r²SCAN+rVV10 run on InSbSTe2 in R3m (remark: doubtful: it includes the strain energy of another functional's geometry) finished: ΔEf = -0.33 eV atom⁻¹
r²SCAN+D3(BJ) run on MoSeTe in P21/m, sheet, 1 layer (remark: doubtful: it includes the strain energy of another functional's geometry) finished: ΔEf = -0.41 eV atom⁻¹
DFT (PBE) run on IrPt2NiSi4 in #6 finished: lattice parameter along the a axis = 5.453 Å, cell length b = 3.521 Å, unit-cell edge length c = 6.001 Å, theoretical density = 10.86 g/cm3, average distance from each atom to its closest neighbor = 2.396 Å, average distance d_avg from Ir to the 10 nearest atoms = 2.652 Å
optB88-vdW run on Al3As2P in Cc (remark: doubtful) finished: electron band mass = 0.32 mₑ
DFT (PBE) run on NiSe in R3m, (11-20) surface, 9.8 Å film finished: DOS near EF (about ±0.2 eV) = 0.534 states/eV per atom
DFT (PBE) run on Y2ScAlN4 in #160 finished: lattice parameter along the a axis = 3.281 Å, unit-cell edge length c = 31.81 Å, theoretical density = 5.136 g/cm3, average distance from each atom to its closest neighbor = 2.290 Å, minimum nearest-neighbour distance = 2.194 Å
revPBE run on TaNbC2 in #187, (11-20)-oriented surface, 7.4 Å film finished: DOS near EF (about ±0.2 eV) = 0.534 states/eV per atom
HSE06+D3(BJ) run on cubic perovskite CsCdF3 in #221, neutral vacancy on the cadmium sublattice (VCd), 40-atom cell (remark: doubtful) finished: calculated widest DOS gap near the Fermi level EF = 4.963 eV
DFT (PBE) run on NiFe in #166, (10-10)-oriented surface, 5.1 Å film finished: specific surface energy = 2.23 J/m^2
RPBE run on C54 TiSi2 in #70, (001)-oriented surface, 8.6 Å film finished: DOS near EF (about ±0.2 eV) = 0.771 states/eV per atom
PBE+rVV10L run on CoRu7Ge4Si4 in #1, close pair finished: net magnetic moment of the simulation cell (spin only) = 2 μ_B, maximum spin magnetic moment on a single atom = 0.816 μ_B
DFT (PBEsol) run on Fe3AlH in #221, neutral vacancy on the iron sublattice (VFe), 40-atom cell finished: DOS near EF (about ±0.4 eV) = 0.743 states/eV per atom, degree of spin polarisation around EF = -63.67 %, net magnetic moment of the simulation cell (spin only) = 46.54 μ_B, maximum spin magnetic moment on a single atom = 2.129 μ_B